Computed values

Hf₂Sn₂Se₃S₅ (Cm, no. 8) / PBEsol0 (remark: doubtful: it includes the strain energy of another functional's geometry) / ΔE_mix vs. P3m1 HfSnS₄ and P3m1 HfSnSe₄: -5.078 meV/atom